Computed values

When Si–F bond cleavage in Si(OH)3-F via acid hydrolysis with H3O⁺ in water (etchant at 1 mol/L, no additional explicit waters, associative path) is calculated with ωB97M-V/SMD//B3LYP-D4 (remark: this method missed its lab check; with so few waters the barrier may be far off), the maximum Gibbs energy rise from the reactants or any minimum to a later transition state at 25 °C is 140.1 kJ mol⁻¹, the log10 k (Eyring, per bond, k in s⁻¹, 25 °C, 1 M etchant) is -11.8 and the Eyring log(k2/M⁻¹ s⁻¹) per bond at 25 °C and infinite dilution is -11.8. We ran LC-ωPBE-D3(BJ)/SMD//B3LYP-D4 on the breaking of the Si-O bond in a cluster model of SiO2, SiF3-OSi(OH)3, on reaction with H3PO4 in the aqueous phase (explicit solvation by 2 further H2O, 1 mol dm⁻³ etchant, by an associative mechanism) (remark: this method missed its lab check; a lower path may exist) and found that its maximum Gibbs energy rise from the reactants or any minimum to a later transition state at 25 °C is 45.9 kJ mol⁻¹ and its log10 k (Eyring, per bond, k in s⁻¹, 25 °C, 1 M etchant) is 4.8. We ran LC-ωPBE-D3(BJ)/SMD//B3LYP-D4 on the reaction SiH2(NH2)-SiH3 + HF in water that cleaves the Si-Si bond (cluster model of Si-rich nitride) (3 extra explicit H2O, [etchant] = 1 M, associative alternative to the lowest pathway found) (remark: this method missed its lab check; rough, as a constrained structure stands in for a saddle) and found that its maximum Gibbs energy rise from the reactants or any minimum to a later transition state at 25 °C is 122.7 kJ mol⁻¹. We ran LC-ωPBE-D3(BJ)/SMD//B3LYP-D4 on aqueous H2O2 oxidation of the Si-C bond in a Si(OH)F2-CH3 cluster representing low-k SiCOH (3 additional explicit water molecules, 1 M etchant, stepwise oxidation) (remark: this method missed its lab check) and found that its maximum Gibbs energy rise from the reactants or any minimum to a later transition state at 25 °C is 168.4 kJ mol⁻¹ and its log10 k (Eyring, per bond, k in s⁻¹, 25 °C, 1 M etchant) is -16.7. When HO2⁻ oxidation of the Si-Si bond in SiF3-Si(GeH3)3, a cluster model of SiGe, in water (3 additional explicit water molecules, 1 M etchant, stepwise oxidation) is calculated with PBE0-D3(BJ)/SMD//B3LYP-D4 (remark: this method missed its lab check; another path, with a much lower barrier, may be taken instead), the maximum Gibbs energy rise from the reactants or any minimum to a later transition state at 25 °C is 31.9 kJ mol⁻¹ and the log10 k (Eyring, per bond, k in s⁻¹, 25 °C, 1 M etchant) is 7.2. When scission of the Si–P linkage in SiF3–PH2 (cluster representing Si:P) by the HF2⁻ anion in water (3 extra explicit H2O, [etchant] = 1 M, associative alternative to the lowest pathway found) is calculated with ωB97M-V/C-PCM//B3LYP-D4 (remark: this method missed its lab check; rough, as a constrained structure stands in for a saddle), the maximum Gibbs energy rise from the reactants or any minimum to a later transition state at 25 °C is 54.3 kJ mol⁻¹. When the breaking of the Ga-As bond in a cluster model of GaAs, Ga(OH)2(H2O)-AsH2, on reaction with HF in the aqueous phase (6 additional explicit waters, etchant concentration 1 mol/L, via initial coordination of the entering group to the metal) is calculated with ωB97M-V/SMD//B3LYP-D4 (remark: this method missed its lab check; the metal has fewer neighbors than in many solids, so may react far more easily than its film; the metal may hold too few waters; ωB97M-V's barriers on metals are below measured ones), the maximum Gibbs energy rise from the reactants or any minimum to a later transition state at 25 °C is 74.5 kJ mol⁻¹ and the log10 k (Eyring, per bond, k in s⁻¹, 25 °C, 1 M etchant) is -0.3. We ran PBE0-D3(BJ)/SMD//B3LYP-D4 on aq. H2SO5 oxidation of GeH(SiH3)(OH)-SiH3 (Ge-Si bond, SiGe cluster model) (one-step oxidation mechanism, with 3 additional explicit waters, etchant as a preformed complex at 1 M) (remark: this method missed its lab check; ωB97M-V's barriers for Ge and SiGe are far above those from measured etch rates) and found that its maximum Gibbs energy rise from the reactants or any minimum to a later transition state at 25 °C is 73.2 kJ mol⁻¹ and its log10 of the Eyring rate constant per bond (s⁻¹) at 25 °C and 1 M preassociated etchant is 0.0. When H3O⁺-assisted Si–C bond cleavage by HF in the low-k organosilicate cluster model Si(OH)2F-CH3 in aqueous solution (3 additional explicit water molecules, 1 M preassociated etchant, alternative associative pathway, not the lowest path found) is calculated with DLPNO-CCSD(T)/CBS//B3LYP-D4 plus ωB97M-V/SMD solvation (remark: this method missed its lab check), the maximum Gibbs energy rise from the reactants or any minimum to a later transition state at 25 °C is 160.8 kJ mol⁻¹. When the wet chemical oxidation of the Si-Si bond of Si(OH)3-SiH2OH (Si cluster model) with aqueous H2O2 (3 additional explicit water molecules, 1 M etchant, stepwise oxidation) is calculated with ωB97M-V/SMD//B3LYP-D4 (remark: this method missed its lab check), the maximum Gibbs energy rise from the reactants or any minimum to a later transition state at 25 °C is 96.5 kJ mol⁻¹, the log10 k (Eyring, per bond, k in s⁻¹, 25 °C, 1 M etchant) is -4.1 and the Eyring log(k2/M⁻¹ s⁻¹) per bond at 25 °C and infinite dilution is -4.1. We ran r2SCAN-D4/SMD//B3LYP-D4 on the aqueous cleavage of the Si-O bond of Si(OH)3-OB(OH)3⁻ (a cluster model of borosilicate glass) by water (helped by NH3) (3 extra explicit H2O, [etchant] = 1 M, associative alternative to the lowest pathway found) (remark: this method missed its lab check) and found that its maximum Gibbs energy rise from the reactants or any minimum to a later transition state at 25 °C is 59.4 kJ mol⁻¹. We ran ωB97M-V/SMD//B3LYP-D4 on the aqueous cleavage of the Si-N bond of SiCl(OH)2-NHSiH3 (a cluster model of nitride with leftover Cl) by H3PO4 with H3O⁺ (3 additional explicit water molecules, 1 M preassociated etchant, associative pathway) (remark: this method missed its lab check; ωB97M-V's Si-N barriers are far below those from measured etch rates) and found that its maximum Gibbs energy rise from the reactants or any minimum to a later transition state at 25 °C is 32.8 kJ mol⁻¹ and its log10 of the Eyring rate constant per bond (s⁻¹) at 25 °C and 1 M preassociated etchant is 7.0. We ran PBE0-D3(BJ)/SMD//B3LYP-D4 on the aqueous oxidation of the Si-Ge bond of SiH2-Ge on an edge of a ten-atom cage cut from silicon and capped with H, as on a (100) face, with Si elsewhere (a cluster model of SiGe) by H2O2 (3 additional explicit water molecules, 1 M etchant, stepwise oxidation) (remark: this method missed its lab check; ωB97M-V's barriers for Ge and SiGe are far above those from measured etch rates) and found that its maximum Gibbs energy rise from the reactants or any minimum to a later transition state at 25 °C is 103.0 kJ mol⁻¹ and its log10 k (Eyring, per bond, k in s⁻¹, 25 °C, 1 M etchant) is -5.3. We ran PBE0-D3(BJ)/SMD//B3LYP-D4 on the aqueous cleavage of the Si-H bond of SiH2(CH3)-H (a cluster model of hydrogen-rich SiC or SiCO) by F⁻ (explicit solvation by 3 further H2O, 1 mol dm⁻³ etchant, by an associative mechanism) (remark: this method missed its lab check) and found that its maximum Gibbs energy rise from the reactants or any minimum to a later transition state at 25 °C is 101.5 kJ mol⁻¹ and its log10 k (Eyring, per bond, k in s⁻¹, 25 °C, 1 M etchant) is -5.0. When the aqueous cleavage of the Si-C bond of Si(OH)2F-CH2SiH3 (a cluster model of SiC or SiCO) by F⁻ with NH4⁺ (3 additional explicit water molecules, 1 M preassociated etchant, associative pathway) is calculated with PBE0-D3(BJ)/SMD//B3LYP-D4 (remark: this method missed its lab check), the maximum Gibbs energy rise from the reactants or any minimum to a later transition state at 25 °C is 144.3 kJ mol⁻¹ and the log10 of the Eyring rate constant per bond (s⁻¹) at 25 °C and 1 M preassociated etchant is -12.5. We ran PBE0-D3(BJ)/SMD//B3LYP-D4 on HF2⁻-induced Ge–Ge cleavage of GeH2(GeH3)-GeH3 in water (cluster model for Ge) (direct mechanism with no adduct intermediate, 4 additional explicit waters, etchant concentration 1 mol/L) (remark: this method missed its lab check; rough, as its top isn't a saddle; ωB97M-V's barriers for Ge and SiGe are far above those from measured etch rates) and found that its maximum Gibbs energy rise from the reactants or any minimum to a later transition state at 25 °C is 147.7 kJ mol⁻¹ and its log10 k (Eyring, per bond, k in s⁻¹, 25 °C, 1 M etchant) is -13.1. When the aqueous cleavage of the Si-N bond of Si(OSi(OH)3)(OH)2-NHSiH3 (a cluster model of nitride with silica on it) by HO2⁻ (keeping its O-O bond) (3 further explicit waters, etchant at 1 mol/L, associative path) is calculated with ωB97M-V/C-PCM//B3LYP-D4 (remark: this method missed its lab check; ωB97M-V's Si-N barriers are far below those from measured etch rates), the maximum Gibbs energy rise from the reactants or any minimum to a later transition state at 25 °C is 42.6 kJ mol⁻¹ and the log10 k (Eyring, per bond, k in s⁻¹, 25 °C, 1 M etchant) is 5.3. We ran LC-ωPBE-D3(BJ)/SMD//B3LYP-D4 on the aqueous cleavage of the Sn-O bond of Sn(CH3)2(OH)-OSn(OH)2CH3 (a cluster model of a tin-oxo resist) by F⁻ (3 additional explicit waters, etchant concentration 1 mol/L, via initial coordination of the entering group to the metal) (remark: this method missed its lab check; rough, as its top isn't a saddle; the metal has fewer neighbors than in many solids, so may react far more easily than its film; the metal may hold too few waters; ωB97M-V's barriers on metals are below measured ones; forms with a further bridge, which can be much lower, were left out) and found that its maximum Gibbs energy rise from the reactants or any minimum to a later transition state at 25 °C is 26.9 kJ mol⁻¹ and its log10 k (Eyring, per bond, k in s⁻¹, 25 °C, 1 M etchant) is 8.1. We ran PBE0-D3(BJ)/SMD//B3LYP-D4 on the aqueous cleavage of the Si-O bond of Si(CH=CH2)(CH3)2-OSiH3 (a cluster model of a silylated oxide or low-k film) by F⁻ (explicit solvation by 3 further H2O, 1 mol dm⁻³ etchant, by an associative mechanism) (remark: this method missed its lab check) and found that its maximum Gibbs energy rise from the reactants or any minimum to a later transition state at 25 °C is 93.4 kJ mol⁻¹ and its log10 k (Eyring, per bond, k in s⁻¹, 25 °C, 1 M etchant) is -3.6. We ran ωB97M-V/SMD//B3LYP-D4 on the aqueous-phase reaction of GeH3-OH with water that breaks the Ge–O bond (associative reaction in pure water with 3 more waters included explicitly) (remark: this method missed its lab check) and found that its maximum Gibbs energy rise from the reactants or any minimum to a later transition state at 25 °C is 99.7 kJ mol⁻¹ and its log10 of the pseudo-first-order Eyring rate constant per bond in s⁻¹ at 25 °C in pure water is -4.7. We ran PBE0-D3(BJ)/SMD//B3LYP-D4 on HF2⁻-induced splitting of Ti(OH)F2-OTi(OH)3 (TiO2 model cluster) at its Ti–O bond under aqueous conditions (3 additional explicit water molecules, 1 M etchant, alternative to the lowest pathway found, incoming group binds to the metal first) (remark: this method missed its lab check; the metal has fewer neighbors than in many solids, so may react far more easily than its film; the metal may hold too few waters; ωB97M-V's barriers on metals are below measured ones; forms with a further bridge, which can be much lower, were left out) and found that its maximum Gibbs energy rise from the reactants or any minimum to a later transition state at 25 °C is 58.2 kJ mol⁻¹. We ran LC-ωPBE-D3(BJ)/SMD//B3LYP-D4 on the aqueous cleavage of the Si-H bond of Si(SiH3)3-H (a cluster model of silicon) by F⁻ (4 further explicit waters, etchant at 1 mol/L, associative path) (remark: this method missed its lab check) and found that its maximum Gibbs energy rise from the reactants or any minimum to a later transition state at 25 °C is 125.1 kJ mol⁻¹ and its log10 k (Eyring, per bond, k in s⁻¹, 25 °C, 1 M etchant) is -9.1. We ran r2SCAN-D4/SMD//B3LYP-D4 on HF2⁻(aq) with NH4⁺(aq) cleaving the Si-Si bond of SiF2-Si on an edge of a ten-atom silicon cluster capped with H modelling a (100) surface (3 additional explicit water molecules, 1 M preassociated etchant, associative pathway) (remark: this method missed its lab check) and found that its maximum Gibbs energy rise from the reactants or any minimum to a later transition state at 25 °C is 50.4 kJ mol⁻¹ and its log10 of the Eyring rate constant per bond (s⁻¹) at 25 °C and 1 M preassociated etchant is 4.0. When the aqueous cleavage of the Ge-O bond of Ge(GeH3)(OH)2-OGeH3 (a cluster model of germanium's native oxide) by H2O2 (keeping its O-O bond) (explicit solvation by 3 further H2O, 1 mol dm⁻³ etchant, by an associative mechanism) is calculated with PBE0-D3(BJ)/SMD//B3LYP-D4 (remark: this method missed its lab check), the maximum Gibbs energy rise from the reactants or any minimum to a later transition state at 25 °C is 76.1 kJ mol⁻¹ and the log10 k (Eyring, per bond, k in s⁻¹, 25 °C, 1 M etchant) is -0.5. We ran LC-ωPBE-D3(BJ)/SMD//B3LYP-D4 on the breaking of the Si-N bond by OH⁻(aq) in SiN_x modeled as the cluster Si(NH2)3-NH2 (explicit solvation by 4 further H2O, 1 mol dm⁻³ etchant, by an associative mechanism) (remark: this method missed its lab check; ωB97M-V's Si-N barriers are far below those from measured etch rates) and found that its maximum Gibbs energy rise from the reactants or any minimum to a later transition state at 25 °C is 64.8 kJ mol⁻¹ and its log10 k (Eyring, per bond, k in s⁻¹, 25 °C, 1 M etchant) is 1.4. When HF2⁻-induced Ge–Ge cleavage of Ge(GeH3)(OH)2-GeH3 in water (cluster model for Ge) (1 additional explicit water molecule(s), etchant 1 mol/L, associative pathway) is calculated with PBE0-D3(BJ)/SMD//B3LYP-D4 (remark: this method missed its lab check; with so few waters the barrier may be far off; ωB97M-V's barriers for Ge and SiGe are far above those from measured etch rates), the maximum Gibbs energy rise from the reactants or any minimum to a later transition state at 25 °C is 112.9 kJ mol⁻¹ and the log10 k (Eyring, per bond, k in s⁻¹, 25 °C, 1 M etchant) is -7.0. When the aqueous oxidation of the Si-H bond of SiH-H on an edge of a ten-atom cage cut from silicon and capped with H, as on a (100) face (a cluster model of silicon) by H2SO5 (one-step oxidation mechanism, with 3 additional explicit waters, etchant as a preformed complex at 1 M) is calculated with ωB97M-V/SMD//B3LYP-D4 (remark: this method missed its lab check; B3LYP-D4 and ωB97M-V disagree, so the saddle may be misplaced; probably too high, as this functional overestimates saddles with a long O-O bond), the maximum Gibbs energy rise from the reactants or any minimum to a later transition state at 25 °C is 139.8 kJ mol⁻¹ and the log10 of the Eyring rate constant per bond (s⁻¹) at 25 °C and 1 M preassociated etchant is -11.7. We ran r2SCAN-D4/SMD//B3LYP-D4 on the aqueous cleavage of the Si-C bond of Si(OSiH3)(OH)2-CH3 (a cluster model of a low-k organosilicate) by F⁻ with NH4⁺ (3 further explicit waters, etchant at 1 mol/L, its parts already together, associative path) (remark: this method missed its lab check) and found that its maximum Gibbs energy rise from the reactants or any minimum to a later transition state at 25 °C is 151.0 kJ mol⁻¹ and its log10 of the Eyring rate constant per bond (s⁻¹) at 25 °C and 1 M preassociated etchant is -13.7. We ran ωB97M-V/C-PCM//B3LYP-D4 on OH⁻-induced splitting of SiF3-Ge(GeH3)3 (SiGe model cluster) at its Si–Ge bond under aqueous conditions (explicit solvation by 3 further H2O, 1 mol dm⁻³ etchant, by an associative mechanism) (remark: this method missed its lab check; rough, as its top isn't a saddle; ωB97M-V's barriers for Ge and SiGe are far above those from measured etch rates) and found that its maximum Gibbs energy rise from the reactants or any minimum to a later transition state at 25 °C is 45.7 kJ mol⁻¹ and its log10 k (Eyring, per bond, k in s⁻¹, 25 °C, 1 M etchant) is 4.8. When Ge-Si bond breaking by acid hydrolysis (H3O⁺, aqueous) in the Ge(SiH3)3-SiH3 cluster model of SiGe (1 M etchant, 3 more waters treated explicitly, direct channel with no intermediate adduct, distinct from the lowest-lying path found) is calculated with ωB97M-V/SMD//B3LYP-D4 (remark: this method missed its lab check; ωB97M-V's barriers for Ge and SiGe are far above those from measured etch rates), the maximum Gibbs energy rise from the reactants or any minimum to a later transition state at 25 °C is 212.0 kJ mol⁻¹. We ran ωB97M-V/C-PCM//B3LYP-D4 on aqueous-phase silicon–nitrogen bond hydrolysis assisted by NH3 in silicon nitride modeled as the Si(NHSiH3)(NH2)2-NH2 cluster (explicit solvation by 3 further H2O, 1 mol dm⁻³ etchant, by an associative mechanism) (remark: this method missed its lab check; ωB97M-V's Si-N barriers are far below those from measured etch rates) and found that its maximum Gibbs energy rise from the reactants or any minimum to a later transition state at 25 °C is 78.6 kJ mol⁻¹ and its log10 k (Eyring, per bond, k in s⁻¹, 25 °C, 1 M etchant) is -1.0. We ran ωB97M-V/C-PCM//B3LYP-D4 on the aqueous cleavage of the Si-O bond of Si(C6H5)(OH)2-OSiH3 (a cluster model of a low-k film or a silane's monolayer) by water (helped by H3PO4) (3 further explicit waters, etchant at 1 mol/L, associative path) (remark: this method missed its lab check) and found that its maximum Gibbs energy rise from the reactants or any minimum to a later transition state at 25 °C is 91.8 kJ mol⁻¹ and its log10 k (Eyring, per bond, k in s⁻¹, 25 °C, 1 M etchant) is -3.3.